Computed values

Q: What does r2SCAN with HSE06 band edges give for NbGe2 deposited on AlSb(001) (remark: this method failed a lab check: a barrier's change between two contacts on one III–V crystal; this method failed a lab check: a barrier's change between two nitrides or other such compounds on Si or Ge)?
A: The ΦBn is 0.98 eV and the ΦBp is 0.59 eV.

Task: estimate the r2SCAN+rVV10 result for PbS(100) with a NiAl(110) overlayer.
Answer: shortest interatomic distance across the interface 2.45 Å and dipole-induced potential shift at the interface 0.83 eV

Task: estimate the r2SCAN+rVV10 result for SrIn2P2(0001) with a Sb2Te3(0001) overlayer.
Answer: shortest interatomic distance across the interface 3.24 Å and dipole-induced potential shift at the interface 0.01 eV

Task: estimate the r2SCAN+rVV10 result for Os(0001) on PbWO4(001) (scheelite structure).
Answer: separation between the metal and substrate slabs 2.14 Å